First-principles data

According to harmonic transition-state theory on rev-vdW-DF2, the elementary step CH2OH* + * → CH2* + OH* on Ir(100) (remark: this method missed its lab check on barriers) has a log10 of the forward rate constant in s⁻¹ at 200 °C of 6.6, a log10 of the forward rate constant in s⁻¹ at 300 °C of 7.7, a log10 of the forward rate constant in s⁻¹ at 400 °C of 8.5 and a log10(k_rev/s⁻¹) at 300 °C, per site at unit coverages of 2.0.

According to harmonic transition-state theory on RPBE//rev-vdW-DF2, scission of surface-bound SiH(CH3)3 into surface-bound SiH(CH3)2 and CH3 on Mo(110) predosed with Cl to 8.0 atoms/nm² (1.12 nm² cell) (remark: the barrier may be too high, as the path starts above the reactants' lowest state; the layer rearranges into a higher form than its reference, and a lower one may exist; may be too fast, as any rise to the separated fragments isn't counted; the reactant is unbound in this method, so this means little) has a log10 of the forward rate constant in s⁻¹ at 200 °C of -29.2, a log10 of the forward rate constant in s⁻¹ at 300 °C of -22.3 and a log10 of the forward rate constant in s⁻¹ at 400 °C of -17.5.

At the harmonic transition-state theory on r2SCAN+rVV10//rev-vdW-DF2 level, Rh(100): cyclo[C(O)CHCH2CHCHCHCHCH]* → cyclo[CCHCH2CHCHCHCHCH]* + O* (remark: the same calculation in rev-vdW-DF2 missed its lab check on barriers) shows a log10 of the forward rate constant in s⁻¹ at 200 °C of -2.3, a log10 of the forward rate constant in s⁻¹ at 300 °C of 0.5, a log10 of the forward rate constant in s⁻¹ at 400 °C of 2.4 and a log10(k_rev/s⁻¹) at 300 °C, per site at unit coverages of 2.6.

At the harmonic transition-state theory on optB88-vdW//rev-vdW-DF2 level, Al(acac)(CH3)2(a) = Al(acac)(CH3)(a) + CH3(a) on Ru(10-11) (acac: acetylacetonate) (remark: the same calculation in rev-vdW-DF2 missed its lab check on barriers) shows a log10 of the forward rate constant in s⁻¹ at 200 °C of 11.8, a log10 of the forward rate constant in s⁻¹ at 300 °C of 11.9, a log10 of the forward rate constant in s⁻¹ at 400 °C of 12.1, a log10(k_rev/s⁻¹) at 300 °C, per site at unit coverages of 6.3 and a log10 γ at 300 °C, γ = reaction probability per gas-surface collision of 0.0.